First-principles data

| Formula | Symmetry | System | Functional | Calculated energy gap [eV] |
|---|---|---|---|---|
| Hf2CrN3 | Immm | +1.5% biaxial strain in the (001) plane, other dimensions held | AM05 | 0.00 |
| Ba2Lu2O5 | P4/mmm | at 12 GPa | HSE | 3.51 |